Al(C2H5)3 adsorbed on Al-terminated γ-TiAl(110) precovered with 6.6 I per nm², 1.37 nm² cell; rev-vdW-DF2 (remark: the surface itself rearranges; may include a further rebuilding of the surface); maximum Al–C bond distance in the adsorbate 1.99 Å; longest C-C bond length in the adsorbate 1.54 Å